Compound, Symmetry, Case, Theory, Result
monoclinic ordered SnS₁.₇₅Se₀.₂₅, Cm, +2% uniaxial strain along [001], PBE+D3(BJ), strain energy 2.996 meV/atom; uniaxial stress (tension positive) 2.108 GPa
rhombohedral Mn₂FeTe₃, R32, -1.5% biaxial strain in the (0001) plane, PET-OMat-S (machine-learned potential), strain energy 1.848 meV/atom; mean in-plane stress (negative in compression) -0.542 GPa
orthorhombic Hf₂AlTiC₄, Pmmm, -0.5% uniaxial strain along [100], PET-OMAD-S (machine-learned potential), strain energy 0.339 meV/atom; uniaxial stress (tension positive) -1.919 GPa
Li4Cl3Br, C2/m, -2.4% biaxial strain in the (010) plane, DFT-PBEsol, strain energy 4.971 meV/atom; mean in-plane stress (negative in compression) -1.865 GPa
Ge5SiN8, Pm, +3.6% shear strain between [010] and [001], DFT-PBE, strain energy 3.573 meV/atom; shear stress component 2.568 GPa
rhombohedral ordered SnSe₀.₅Te₀.₅, R-3m, +6.75% shear strain between [1-100] and [0001], DFT-PBE, strain energy 19.51 meV/atom; shear stress component 3.119 GPa
ZrNb3C4, R-3m, -1.5% biaxial strain in the (0001) plane, PET-OMAD-S (machine-learned potential), strain energy 6.891 meV/atom; mean in-plane stress (negative in compression) -6.555 GPa
orthorhombic ordered Ga₀.₅Al₀.₅P₀.₅As₀.₅, Pmm2, -0.8% uniaxial strain along [010], PET-OMAD-S (machine-learned potential), strain energy 0.463 meV/atom; uniaxial stress (tension positive) -0.866 GPa
Sn₃PbO₄, -, "two-dimensional (2D) nanosheet, -1.6% uniaxial strain in its plane, at right angles to a shortest lattice vector", PET-MAD-S 1.6 (machine-learned potential), strain energy 2.573 meV/atom; uniaxial stress (tension positive) -1.402 N/m
cubic Ti₄Co₇Ge₆, Im-3m, -1% uniaxial strain along [111], DFT-PBEsol, strain energy 1.212 meV/atom; uniaxial stress (tension positive) -3.068 GPa
trigonal CaCd₂As₂, P-3m1, -0.5% biaxial strain in the (0001) plane, DFT-PBE, strain energy 0.575 meV/atom; mean in-plane stress (negative in compression) -0.585 GPa
monoclinic CdHg₂Zn₃O₆, Cm, "+3% biaxial strain in the (100) plane, other dimensions held", DFT-PBEsol, strain energy 15.59 meV/atom; mean in-plane stress (negative in compression) 5.840 GPa
cubic SrTiO3, Pm-3m, +0.8% uniaxial strain along [111], PBE+U, strain energy 0.666 meV/atom; uniaxial stress (tension positive) 2.121 GPa
α-gallium mononitride, -, "-1.5% uniaxial strain along [0001], other dimensions held", DFT-r2SCAN, strain energy 3.189 meV/atom; uniaxial stress (tension positive) -5.744 GPa
hexagonal lithium bromide (LiBr), P6₃/mmc, "-3% biaxial strain in the (10-10) plane, other dimensions held", PET-OMAD-S+D3(BJ) (machine-learned potential), strain energy 8.718 meV/atom; mean in-plane stress (negative in compression) -2.825 GPa
orthorhombic ordered Hf₀.₂₅Zr₀.₇₅O₂, Pmm2, +1.6% biaxial strain in the (100) plane, DFT-PBE, strain energy 4.087 meV/atom; mean in-plane stress (negative in compression) 3.376 GPa
Au3Cu, Pm-3m, +1% uniaxial strain along [001], PET-OMAD-S (machine-learned potential), strain energy 0.353 meV/atom; uniaxial stress (tension positive) 0.723 GPa
rhombohedral ordered Ba₀.₅Sr₀.₅O, R-3m, +2.25% shear strain between [0001] and [11-20], DFT-PBEsol, strain energy 1.495 meV/atom; shear stress component 1.155 GPa
orthorhombic Ti₂PtPdSi₂, Pmn2₁, +2.4% uniaxial strain along [001], DFT-r2SCAN, strain energy 6.837 meV/atom; uniaxial stress (tension positive) 6.169 GPa
orthorhombic TaW₂MoSe₈, Pmm2, -1% biaxial strain in the (010) plane, PBE+D3(BJ), strain energy 2.945 meV/atom; mean in-plane stress (negative in compression) -2.295 GPa
rhombohedral RuIr, R-3m, +2.4% shear strain between [0001] and [1-100], CHGNet 0.3.0 (machine-learned potential), strain energy 1.601 meV/atom; shear stress component 1.452 GPa
tetragonal Ge₂CO₂, I-4m2, -0.8% biaxial strain in the (001) plane, PBE+D3(BJ), strain energy 1.379 meV/atom; mean in-plane stress (negative in compression) -2.227 GPa
orthorhombic VPt₂Si₃, Pmc2₁, "+3% biaxial strain in the (001) plane, other dimensions held", MACE-MPA-0 (machine-learned potential), strain energy 28.79 meV/atom; mean in-plane stress (negative in compression) 9.656 GPa
orthorhombic Ba₃HfTi₂O₉, Cmmm, +1% uniaxial strain along [100], MACE-MPA-0 (machine-learned potential), strain energy 1.070 meV/atom; uniaxial stress (tension positive) 2.485 GPa